Q: What does PBE give for trigonal Zn2SSe (space group P3m1)?
A: The computed band gap is 1.32 eV.

Task: estimate the PBEsol result for tetragonal iron(II,III) oxide (Fe3O4) (space group I4_1md).
Answer: computed band gap 0.00 eV